Simulation summary

Formula  Space group  System  Theory  Remark  Result
ScAl2N3  I-4m2  -2.25% uniaxial strain along [100], other dimensions held  DFT-r2SCAN  -  mean distance to the closest neighbouring atom 1.923 Å; shortest N nearest-neighbour distance 1.891 Å; d<sub>max</sub> from N to its first coordination shell 2.065 Å
β-Cu<sub>2</sub>HgI<sub>4</sub>  No. 121  +3% [001] uniaxial strain  DFT-r2SCAN  -  lowest q = 0 optical phonon frequency ν<sub>opt</sub> (minus sign if imaginary) 36.20 1/cm
MgHf2O5  Cmcm  -  HISS  -  theoretical bandgap 7.3 eV
Ce4Mn4SiGe3  I4mm  -  SG4  doubtful: the result may have an error that comes from the set-up or the analysis  DOS within ~0.4 eV of E<sub>F</sub> 1.992 states/eV per atom